First-principles data

| compound | space group | system | functional | remark | initial-state In 3d binding-energy shift from the perfect crystal (one atom 2.7 Å from the defect's centre) [eV] | initial-state In 3d binding-energy shift from the perfect crystal (one atom 3.0 Å from the defect's centre) [eV] | initial-state In 3d binding-energy shift from the perfect crystal (one atom 4.4 Å from the defect's centre) [eV] | initial-state In 3d binding-energy shift from the perfect crystal (one atom 4.6 Å from the defect's centre) [eV] | initial-state In 3d binding-energy shift from the perfect crystal (one atom 5.2 Å from the defect's centre) [eV] |
|---|---|---|---|---|---|---|---|---|---|
| bixbyite diindium trioxide | Ia-3, No. 206 | Zn_In-Zn_In associate, q = 0, 6-fold coordinated In site, host In–O bond lengths 2.13–2.23 Å | DFT (r2SCAN) | such values missed their lab check, which had only other elements | -0.23 | -0.14 | -0.07 | -0.04 | 0.30 |